Relaxed structures from a DFT study of Be on Ga's site next to In on Ga's site in Ga2O3 (C2/m); on the Ga site with 4 O at a mean 1.84 Å and the Ga site with 6 O at a mean 2.00 Å

They can include metastable forms, forms that only their symmetry keeps from distorting, and reference structures, such as a clean host or a free molecule. Many lattices were held, and may come from another functional. Learned potentials proposed many of the starting structures, and made any amorphous part.

A supercell with the defect (1 Be, 66 Ga, 1 In and 102 O atoms, charge +1, net moment 2 μB), relaxed in HSE06:
170
Lattice="-3.3507 -4.5598 -11.2842 -1.3888 -12.1593 5.641 -10.8679 6.0797 -5.6454" pbc="T T T"
Ga -13.516 1.519 -15.271
O -13.087 -4.552 -13.477
O -13.061 -1.513 -13.495
O -13.077 1.519 -13.496
Ga -10.159 -3.017 -12.963
Ga -10.169 0.034 -12.945
O -9.187 -1.497 -12.657
O -9.193 -4.542 -12.619
Ga -13.453 -6.067 -12.337
Ga -13.424 -3.014 -12.35
Ga -13.404 0.008 -12.338
O -5.385 -4.555 -11.661
O -11.511 -3.013 -11.665
O -11.52 -5.983 -11.632
O -11.513 0.01 -11.649
O -13.66 -7.566 -10.949
O -7.421 -6.06 -10.93
O -13.56 -4.579 -10.877
O -7.459 -3.048 -10.913
O -13.563 -1.531 -10.921
Ga -11.662 -4.448 -10.317
Ga -11.674 -10.691 -10.234
In -11.663 -7.615 -10.2
Ga -5.535 -6.081 -10.246
Ga -5.572 -3.046 -10.24
Ga -11.677 -1.476 -10.243
Ga -11.683 1.536 -10.231
O -3.638 -6.08 -9.912
O -9.771 -1.523 -9.914
O -9.774 1.514 -9.898
O -9.635 -7.585 -9.845
O -9.798 -4.589 -9.822
Ga -8.715 -9.147 -9.602
Ga -8.689 -6.055 -9.588
Ga -8.793 -3.042 -9.618
Ga -8.786 -0.003 -9.619
O -12.013 -12.19 -9.078
O -5.907 -7.597 -9.081
O -5.904 -4.565 -9.078
O -11.989 -3.025 -9.084
O -5.902 -1.525 -9.075
O -12.024 0.009 -9.072
O -12.025 3.055 -9.083
O -12.057 -9.251 -9.001
O -11.936 -5.908 -8.745
O -8.321 -12.152 -7.85
O -8.34 -9.101 -7.817
O -8.3 -6.042 -7.809
O -8.393 -3.072 -7.829
O -8.339 -0.018 -7.842
Ga -5.463 -10.629 -7.306
Ga -11.535 -9.057 -7.256
Ga -5.456 -7.595 -7.302
Ga -5.4 -4.556 -7.315
Ga -11.613 -3.066 -7.308
Ga -5.425 -1.513 -7.302
Ga -11.555 -0.021 -7.3
Ga -11.565 3.029 -7.312
O -4.48 -12.151 -7.024
O -10.572 -10.609 -6.986
O -4.462 -9.117 -7.008
O -10.655 -7.451 -7.04
Be -11.579 -6.144 -7.038
O -4.444 -6.088 -7.015
O -4.427 -3.028 -7.026
O -10.593 -1.566 -7.007
O -10.58 1.506 -7.01
O -10.581 4.551 -7.017
O -10.675 -4.686 -6.837
Ga -8.67 -13.672 -6.699
Ga -8.672 -10.632 -6.682
Ga -8.725 -7.573 -6.686
Ga -2.517 -3.034 -6.704
Ga -8.674 -1.526 -6.682
Ga -8.669 1.511 -6.687
Ga -8.576 -4.564 -6.636
O -6.788 -13.686 -6.012
O -6.794 -10.629 -6.002
O -12.903 -9.114 -5.997
O -6.785 -7.591 -6
O -12.845 -6.092 -6.044
O -6.725 -4.544 -5.997
O -6.771 -1.527 -6.009
O -6.774 1.503 -6.009
O -8.839 -12.16 -5.277
O -8.852 -9.093 -5.279
O -8.8 -6.068 -5.275
O -2.696 -4.559 -5.281
O -8.807 -3.05 -5.277
O -2.686 -1.507 -5.301
O -8.834 -0.015 -5.274
O -8.829 3.029 -5.279
Ga -6.973 -12.152 -4.59
Ga -6.958 -9.107 -4.601
Ga -13.049 -7.591 -4.627
Ga -6.909 -6.093 -4.589
Ga -6.904 -3.036 -4.586
Ga -6.934 -0.009 -4.602
Ga -6.938 3.02 -4.6
O -11.089 -4.554 -4.485
O -5.052 -15.219 -4.29
O -5.07 -12.142 -4.278
O -5.043 -9.108 -4.271
O -11.144 -7.612 -4.283
O -5.01 -6.081 -4.265
O -5.006 -3.034 -4.264
O -11.151 -1.519 -4.267
O -5.024 -0.007 -4.271
O -11.158 1.523 -4.264
Ga -4.127 -13.68 -3.993
Ga -4.08 -10.63 -3.981
Ga -10.17 -9.133 -3.967
Ga -4.035 -7.603 -3.978
Ga -10.153 -6.104 -4.009
Ga -4.025 -4.559 -3.98
Ga -10.142 -3.019 -3.986
Ga -4.015 -1.515 -3.994
Ga -10.172 0.007 -3.976
Ga -10.167 3.043 -3.985
O -7.307 -10.629 -3.437
O -7.289 -7.595 -3.43
O -7.261 -4.561 -3.446
O -7.279 -1.522 -3.429
O -7.281 1.506 -3.441
O -3.559 -13.676 -2.251
O -3.56 -10.643 -2.227
O -9.714 -9.129 -2.198
O -3.568 -7.612 -2.207
O -9.75 -6.084 -2.236
O -3.589 -4.559 -2.202
O -9.721 -3.041 -2.207
O -3.594 -1.519 -2.209
O -3.59 1.524 -2.213
Ga -6.824 -10.651 -1.668
Ga -6.822 -7.609 -1.66
Ga -6.805 -4.581 -1.677
Ga -6.812 -1.502 -1.661
O -5.814 -12.159 -1.391
O -5.836 -9.131 -1.381
O -5.821 -6.096 -1.375
O -11.964 -4.56 -1.42
O -5.861 -3.039 -1.335
Ga -3.875 -12.167 -1.072
Ga -3.938 -9.125 -1.052
Ga -10.063 -7.61 -1.053
Ga -3.913 -6.089 -1.051
Ga -10.068 -4.583 -1.068
Ga -3.926 -3.041 -1.051
Ga -3.918 0.004 -1.058
O -2.05 -9.131 -0.37
O -8.167 -7.614 -0.369
O -2.027 -6.095 -0.36
O -8.178 -4.646 -0.415
O -2.034 -3.041 -0.366
O -4.088 -10.653 0.345
O -10.226 -6.086 0.35
O -4.087 -7.613 0.365
O -4.071 -4.571 0.354
Ga -2.213 -10.66 0.996
Ga -2.192 -4.557 1.041
Ga -2.202 -7.6 1.052
O -6.413 -9.127 1.362
O -6.403 -6.075 1.373
Ga -5.426 -10.645 1.648
Ga -5.43 -7.606 1.659
O -2.5 -12.15 2.185
O -2.501 -9.145 2.183
O -2.556 -6.075 2.202
Ga -2.083 -12.168 3.97
Ga -2.103 -9.123 3.971
